Computed values

PBEsol on HSE06 geometries gives the Au_Si–Cr_i pair in diamond cubic Si (charge +1, spin 1, about C3v symmetry, nucleus: Cr with 9 Si at 2.49 to 2.77 Å and 1 Au at 2.59 Å, part of the defect and with the most spin) (remark: transition-metal guests' couplings missed their lab check; may be spin-contaminated; the orbital term is left out, and may be large) an isotropic ⁵³Cr hyperfine coupling constant of 27.4 MHz and a ⁵³Cr dipolar hyperfine coupling A_dip (A∥ = A_iso + 2A_dip) of 4.99 MHz.

r2SCAN+rVV10 gives the etch step (*N)3Si(OH) + H2O(g) + H2O(g) → (*N)2Si(OH)2 + *NH + H2O(g) (H2O breaking the Si-N back bond, with a second H2O as the proton's relay) on amorphous Si3N4 surface terminated with 4.3 NH2 and 4.3 NH per nm² (fourfold-coordinated Si, initially 1.65 Å from O and 1.73/1.78/1.79 Å from its N neighbors, 1.78 Å bond dissociates, 1.16 nm² simulation cell) (remark: not checked against measurements; its edge-sharing tetrahedra may be unusually reactive; one patch of a glass that a learned potential made; one site of one small amorphous model; the surface is metastable, as it has a lower form) a relative energy of the separated products (separated reactants = 0) of -0.14 eV and an energy of the adsorbed products relative to the separated reactants of -0.68 eV.

LC-ωPBE-D3(BJ)/SMD//B3LYP-D4 gives acid hydrolysis of the Si-O bond in the Si(OH)3-OSi(CH3)3 cluster model of a silylated oxide or low-k film by H3O⁺ in aqueous solution (with 3 extra explicit water molecules and 1 M etchant, via an associative route) (remark: this method missed its lab check; probably too high, as the hydronium must stay beside the bond) a G(reactant complex) − G(separated reactants) at 25 °C of 29.7 kJ mol⁻¹, a Gibbs energy of the addition intermediate at 25 °C measured from the isolated reactants of 90.9 kJ mol⁻¹, a ΔG(TS2, Si–O cleavage + H transfer) vs. separated reactants at 25 °C of 90.1 kJ mol⁻¹ and a product-complex free energy at 25 °C, referenced to the free reactants of 49.8 kJ mol⁻¹.

DFT (r2SCAN) gives the C_B–O_N pair in h-BN (at the measured lattice, charge 0, Cs symmetry, atom: the defect's C, with 2 N as neighbours) a N-C-N angle of 114 degrees.

DFT-LDA predicts that As-doped wurtzite Al0.67Sc0.33N (8.33% anion substitution) (fully relaxed, single Al32Sc16N44As4 SQS) (remark: not checked against measurements) has a lattice constant a of 3.298 Å and a c-axis lattice constant of 5.067 Å.

optB88-vdW//rev-vdW-DF2 gives atomic H adsorbed on Al-terminated θ-CuAl2(001) precovered with 3.8 (Cp) per nm² (1.83 nm² cell) (remark: the same calculation in rev-vdW-DF2 missed its lab check on clean surfaces; the surface itself rearranges; the search may have missed a lower arrangement of the layer) a reaction energy of formation from gaseous H2 of -0.26 eV.

ωB97X-D3(BJ) gives the gas-phase protolysis IrCl(CO)3 + (CH3)3CNH2 → Ir((CH3)3CNH)(CO)3 + HCl a d(Ir–N) of the new bond in the first product of 1.97 Å, an Ir–N Mayer bond order in the first product (new bond) of 0.83, a Hirshfeld charge q(Ir) in the first product of 0.04 e, a d(H–Cl) of the new bond in the second product of 1.28 Å and a MBO of the newly formed H–Cl bond in product 2 of 0.99.

DD-PBE0 on r2SCAN geometries predicts that interstitial Ti in amorphous Ga2O3 (E_F halfway between the valence and conduction band edges) (remark: not checked against measurements; a learned potential made the glass) has an equilibrium charge state of 4 e.

LAK ΔSCF on r2SCAN geometries gives an O atom (neighbours Ga at 1.82 Å (which has 4 O), Ga at 1.84 Å (5 O), Ga at 2.31 Å (5 O); 3.41 Å from the defect) at an O vacancy holding one H (charge +1; as H on metal; the missing O was bonded to 3 Ga; nearest metals Ga at 1.6 Å, Ga at 1.9 Å, Ga at 2.3 Å, Ga at 3.2 Å and Ga at 3.6 Å) in amorphous Ga-Zn oxide (Ga:Zn = 5:1) (remark: not checked against measurements; a learned potential made the glass; includes a lasting rearrangement of the glass; without the cell's charged background, about 0.2 eV higher per unit of positive charge) an O 1s core-level shift (CLS) from the mean O binding energy in the pristine film of -0.67 eV.

PBE0-D3(BJ)//ωB97X-D3(BJ) gives the gas-phase dissociation NiMe2(tmeda) → NiMe(tmeda) + CH3 (tmeda: tetramethylethylenediamine) (remark: not checked against measurements) a 0 K bond dissociation energy of 1.83 eV.

HSE06 ΔSCF on r2SCAN geometries gives the Ca_Ga–H_i pair in wurtzite GaN (charge 0, atom: Ca with 4 N at 2.22 to 2.28 Å, part of the defect) (remark: such values missed their lab check, which had only other elements) a ΔE_B(Ca 2p) relative to Ca_Ga (q = -1) of 1.11 eV.

transition-state theory on r2SCAN+rVV10 gives the reaction Si-O + HBr → Si-Br + H-O of one molecule with one Si-O bond in FSG (SiOF) with 7 at.% F (modeled as Si36F8O68) (representative scissile bond of 1.62 Å, attacked Si center 4-fold coordinated by O, departing O 2-fold by Si with a bond angle of 150°) (remark: not checked against measurements; the glass is a bond-switching model; may be several orders of magnitude too high; rough, as the saddle's unstable mode wasn't resolved; no tunnelling or back reaction) a log₁₀ of the elementary-step rate constant in s⁻¹ once the molecule has reached the bond, at 25 °C of -18.5 and a base-10 logarithm of the per-bond reaction rate in s⁻¹ under equilibrium with the gas phase (p = 1 bar, T = 25 °C) of -24.0.

HSE06 on r2SCAN geometries gives an O atom (bonded to 3 In and 1 Ga; 3.42 Å from the defect) at an O vacancy holding one H (charge +1; as H on metal; the missing O was bonded to 4 In; nearest metals In at 2.1 Å, In at 2.1 Å, In at 2.4 Å, In at 2.5 Å and Ga at 3.4 Å) in amorphous ternary oxide containing indium and gallium in a mole ratio of 2 to 1 (remark: such values missed their lab check; a learned potential made the glass) a NQCC C_Q for ¹⁷O of 3.58 MHz.

hybrid DFT (HSE06) gives the S_O–H_i pair in monoclinic HfO2 (charge 0, spin 1/2, on the O site with 3 Hf at a mean 2.08 Å, about C1 symmetry, nucleus: O with 3 Hf at 2.08 to 2.12 Å, 4.16 Å from the atom with the most spin) (remark: this charge is never the stable one) a l = 1 component of the spin population in the atom's PAW sphere of 0.021 electrons.

rev-vdW-DF2 gives a bilayer of GaSe-type GaInS2 (S-In-Ga-S from the bottom) on ZrS2 in AbC AbbA stacking (bottom-up stacking notation, uppercase anions, strained into a commensurate 1×1 cell) (remark: not checked against measurements) a calculated band gap of 1.12 eV.

hybrid DFT (HSE06) gives C on O's site next to Si on Al's site in alpha-Al2O3 (R-3c) (charge +1, spin 1, about C1 symmetry, nucleus: C with 1 Si at 1.83 Å and 3 Al at 2.00 to 2.18 Å, part of the defect and with the most spin) a carbon-13 contact hyperfine coupling of 31.3 MHz, a ¹³C anisotropic hyperfine parameter b (A∥ = a + 2b) of -35.1 MHz, a N↑ − N↓ in the atom's Voronoi cell of 1.438 electrons, a s contribution to the site's PAW-sphere spin magnetisation of 0.036 electrons and a l = 1 component of the spin population in the atom's PAW sphere of 0.765 electrons.